First-principles data

Q: What does rVV10 give for a sheet of ordered Hf0.4Zr0.6S1.4Se0.6 in Cm (2 layers)?
A: The calculated VBM–CBM gap is 0.74 eV.

Task: estimate the PBEsol result for a (001) slab of CeRuSn in C2/m (14.4 Å film).
Answer: calculated VBM–CBM gap 0.00 eV